Simulation summary

α-cristobalite SiO2(101) surface with 4.9 single silanol groups per nm², Cl atom (in Cl2HHfS; bonded to Hf; one of 2 alike) of the adsorbed product of the step O-HfCl3* + H2S → O-HfCl2(SH)* + HCl (earlier: HfCl4 binds at O-H and loses Cl as HCl), 0.61 nm⁻² coverage
functional: r2SCAN ΔSCF on r2SCAN+rVV10 geometries
remark: not checked against measurements; the product may have lower forms
Cl 2p3/2 binding energy shift relative to Cl bonded to Hf in gas-phase HfCl4: -1.51 eV
initial-state contribution to the chlorine 2p3/2 chemical shift from chlorine bonded to hafnium in HfCl4 vapour: -0.87 eV
screening contribution to the Cl 2p3/2 binding energy shift with respect to Cl bound to Hf in gaseous HfCl4: -0.64 eV

rutile TiO2 supercell (8 formula units) with 1 Mg substituting for Ti and 2 F for O, stress-free C2/m cell, most stable ordering found, in the frame of the ideal rutile cell with a ≤ b
functional: r2SCAN+rVV10
remark: this method missed its lab check; undoped rutile TiO2 comes out much too soft
soft-mode frequency along the a axis: 73 cm^-1
b-axis soft-mode frequency: 73 cm^-1
c-axis soft-mode frequency: 95 cm^-1
proportion of the ionic dielectric response along a arising from the soft phonon: 0.61
fraction of the b-axis ionic permittivity due to the soft mode: 0.61
soft-mode dielectric strength normalised to the sum over all polar phonons (E ∥ c): 0.11

gas-phase dissociative electron attachment e⁻ + IrCp(C2H4)2 → IrCp(C2H4)⁻ + C2H4
functional: B2GP-PLYP-D3(BJ)//ωB97X-D3(BJ)
remark: not checked against measurements
0 K thermochemical threshold energy: 1.40 eV

the gas-phase reaction TiEt(NMe2)3 → TiEt(NMe2)2 + NMe2
functional: CCSD(T)//PBE0-D3(BJ)
remark: not checked against measurements
bond dissociation enthalpy, ΔH_298: 364.1 kJ/mol

bare Mo(110), bis(cyclopentadienyl)dihydridomolybdenum adsorbed on a full inhibitor layer of acetic acid (bound by AcOH → C2H3O* + O* + ½ H2; 3.9 per nm²), less one molecule per cell,, 1.54 nm² cell
functional: r2SCAN+rVV10
shortest adsorbate–surface H–Mo distance (H of the adsorbate, Mo of the surface): 1.90 angstrom
shortest distance from the molecule's Mo to an inhibitor's O: 2.10 angstrom
height of the precursor Mo atom above the topmost heavy atom of the undisturbed layer: -0.4 angstrom
total Bader charge of the adsorbed molecule: 0.25 e

gaseous Cr(acac)2, name: bis(acetylacetonato)chromium
functional: r2SCAN-D4//ωB97X-D3(BJ)
remark: not checked against measurements
vertical ionization energy: 6.84 eV
ionization energy (adiabatic): 6.16 eV
adiabatic electron affinity: 0.48 eV
negative-ion vertical detachment energy: 0.67 eV

the second transition state in the aqueous cleavage of the Sn-O bond of Sn(OH)3-OSn(OH)3 (a cluster model of SnO2) by NH3, 3 further explicit waters, etchant at 1 mol/L, a path on which the metal first binds the new group; at this point: Sn-O breaks
functional: B3LYP-D4/C-PCM
Sn-O bond distance (bond to the leaving group): 3.181 angstrom
magnitude of the imaginary wavenumber: 47 cm^-1

reaction Ti(N(CH3)2)(NH2)* → Ti(N(CH3)2)(NH)* + H* on N/Ti-terminated TiN(100)
functional: harmonic transition-state theory on RPBE//rev-vdW-DF2
remark: the barrier may be too low, as DFT didn't follow the whole path
log10 of the forward rate constant in s⁻¹ at 200 °C: 5.3
log10 of the forward rate constant in s⁻¹ at 300 °C: 6.6
log10 of the forward rate constant in s⁻¹ at 400 °C: 7.6
300 °C reverse rate constant per site at unit coverages, log10(k/s⁻¹): 10.7

SiO2 on Si0.75Ge0.25(001) biaxially strained to the Si lattice constant, O atom (bonded to 2 Si at 1.61 to 1.67 Å with an angle of 137°; 2.8 Å from the defect's centre; 0.7 Å into the amorphous SiO2 from the interface) at interstitial H (charge -1; 3.3 Å into the amorphous SiO2 from the interface) in a stack
functional: r2SCAN ΔSCF on HSE06 geometries
remark: atoms' shifts narrowly missed their lab check; one small model of the interface; the alloy is an ordered stand-in; a bond of the stack has broken
O 1s XPS peak shift toward higher binding energy from the average position inside the amorphous SiO2 before the defect is introduced: -1.62 eV

one Cr atom on substrate-free monolayer 1H-MoS2 with an isolated O_S point defect in the top S sublayer
functional: RPBE on r2SCAN+rVV10 geometries
remark: the same calculation in r2SCAN+rVV10 missed its lab check; the path crosses beside the opening
E_TS (through-sheet penetration, free atom = 0): 1.78 eV
transition-state energy for passing through the sheet, relative to an adatom on the pristine sheet: 2.62 eV

the gas-phase dissociative ionization e⁻ + Ru(EtCp)(CO)2 → Ru(CO)2⁺ + EtCp + 2 e⁻
functional: ωB97M-V//ωB97X-D3(BJ)
remark: not checked against measurements
0 K thermochemical threshold energy: 11.38 eV

amorphous multicomponent oxide with In, Ga and Zn cations in a mole ratio of 5:1:6, Zn atom (with a share of the trapped electrons; neighbours O at 1.97, 2.01 and 2.03 Å; nearest metal In at 2.56 Å; 4.76 Å from the defect) at interstitial H (charge -1; as a hydroxyl; nearest metals In at 2.2 Å, Zn at 2.4 Å, Zn at 2.5 Å, In at 2.5 Å and In at 2.9 Å)
functional: LAK on r2SCAN geometries
remark: such values missed their lab check; a learned potential made the glass; metals trap two of the electrons, and in HSE06 such forms are almost never as stable as charge +1; includes a lasting rearrangement of the glass
C_Q (e²qQ/h) of ⁶⁷Zn: 16.8 MHz
quadrupole asymmetry parameter η: 0.74

a single Cu adatom on W(110) with Zr in a quarter of its top layer
functional: r2SCAN+rVV10
remark: this method missed its lab check on metal adatoms; the added element's arrangement is assumed
energy change on adsorbing an isolated atom on the surface (negative if bound): -4.032 eV

Mn_W in free-standing monolayer 2H-WS2
functional: r2SCAN+rVV10
stable charge state at midgap Fermi level: 0.00 e

InAs (F-43m) with C on 3.7% of the As sites (6.6×10²⁰ cm⁻³), periodic array of neutral dopants, at the undoped r2SCAN+rVV10 lattice, no spin-orbit coupling
functional: LAK on r2SCAN geometries
remark: the same calculation in HSE06 missed its lab check
ΔE_BM (pristine host, rigid-band model, equal hole density): 0.382 eV
plasma effective mass of holes (undoped host, rigid bands, same carrier density): 0.494 mₑ
unscreened plasma energy E_p for an equal density of holes in the frozen band structure of the undoped crystal: 1.35 eV

the reaction RhCl(CO)2* → RhCl(CO)* + CO* on Rh(211)
functional: harmonic transition-state theory on optB88-vdW//rev-vdW-DF2
remark: the same calculation in rev-vdW-DF2 missed its lab check on barriers; it probably has a faster way to split
log10 of the forward rate constant in s⁻¹ at 200 °C: 12.5
log10 of the forward rate constant in s⁻¹ at 300 °C: 12.5
log10 of the forward rate constant in s⁻¹ at 400 °C: 12.6
300 °C reverse rate constant per site at unit coverages, log10(k/s⁻¹): 8.6
log₁₀ of the surface reaction probability per collision from the gas phase at 300 °C: 0.0